{"formula": "trigonal NaFeAlH6", "sg": "P312", "xc": "r2SCAN+rVV10", "magnetic moment [μB per atom]": 0.0}
{"formula": "monoclinic Gd2RhIrB4(10-1) surface", "sg": "P2_1/m", "xc": "r2SCAN+rVV10", "surface energy [J/m²]": 2.1}
{"formula": "tetragonal Ga2GeSe", "sg": "I-42d", "case": "wavelength: 940, thickness: 800, diameter: 10, bias: 2.8, gap: HSE06, bands: hse06", "xc": "a photodiode's simulation (drift-diffusion, with HSE06's gap and carriers and r2SCAN+rVV10's spectrum)", "photodiode bandwidth [GHz]": 31.61, "quantum efficiency at 940 nm [%]": 70, "bandwidth-efficiency product [GHz]": 22.16, "saturation current density [A/cm²]": 14314.1}
{"formula": "rhombohedral ordered CoSb2.25As0.75", "sg": "R3", "xc": "r2SCAN+rVV10, without spin-orbit coupling, at 300 K", "density-of-states mass of the electrons [mₑ]": 2.28, "density-of-states mass of the holes [mₑ]": 0.10}
{"formula": "orthorhombic LaGdO3", "sg": "Pna2_1", "xc": "DFT (r2SCAN)", "volume [Å³ per atom]": 16}
{"formula": "cinnabar-type HgSe", "sg": "P3_121", "xc": "r2SCAN+rVV10", "magnetic moment [μB per atom]": 0.0}
{"formula": "triclinic Cs2Rb8Cr11Te16", "sg": "P1", "xc": "hybrid DFT (HSE06)", "computed band gap [eV]": 1.6}
{"formula": "Nb5NiAl2", "sg": "I4/mcm", "xc": "DFT (PBEsol)", "shear modulus [GPa]": 70, "Young's modulus [GPa]": 185}
{"formula": "vacancy-ordered double perovskite Cs2TeI6", "xc": "r2SCAN+rVV10", "volume [Å³ per atom]": 44}
{"formula": "tetragonal Bi2ZnO6", "sg": "P4_2/mnm", "xc": "DFT (r2SCAN)", "shear modulus [GPa]": 60, "Young's modulus [GPa]": 159}
{"formula": "tetragonal Ba2AuP", "sg": "I4_1/amd", "xc": "r2SCAN+rVV10", "density [g/cm³]": 5.81, "energy above competing phases [meV/atom]": 126, "cohesive energy [eV/atom]": 3.92}
{"formula": "monoclinic Hf9Ti2Sn5O32", "sg": "P2", "xc": "hybrid DFT (HSE06)", "computed band gap [eV]": 5.0}